Simulation summary

Compound; Case; Theory; Remark; Result
Pca2_1 HfO₂ (110) slab in vacuum (8 cation layers); polarization axis c, lattice free to relax in plane, areas based on the as-cleaved geometry, adsorbate-free; HSE06 on r²SCAN+rVV10 geometries; "this method missed its lab check; the k-mesh can miss a band edge"; bulk-referenced ionization potential (average of the two surfaces) 7.00 eV
a free-standing (001) film of 6 cation layers cut from polar orthorhombic (Pca21) ZrO2; polar axis c, at +1.5% biaxial strain, with 1 × (OH⁻ added on the positive face and H⁺ added on the negative face) per 27 Å² cell; r²SCAN+rVV10; "not checked against measurements; sensitive to the arrangement of H; the k-mesh can miss a band edge"; "ionisation energy EI on the P+ side 6.59 eV; ionisation potential at the negatively polarised face 6.37 eV; electron affinity of the positive polar surface 2.71 eV; electron affinity (EA) on the face with negative polarisation charge 2.50 eV; computed band gap (counting any surface states) 3.88 eV"
a free-standing (010) film of 2 cation layers cut from polar orthorhombic (Pca21) Hf0.5Zr0.5O2; polar axis c, Hf and Zr in alternate planes, in-plane lattice relaxed, with areas as cut, bare; r²SCAN+rVV10; "not checked against measurements; the film left that phase as it relaxed, and what it became depends on the search; the k-mesh can miss a band edge"; "mean ionization potential (IP) of the top and bottom surfaces 7.67 eV; mean of the top- and bottom-surface EAs 3.75 eV; computed band gap (counting any surface states) 3.92 eV"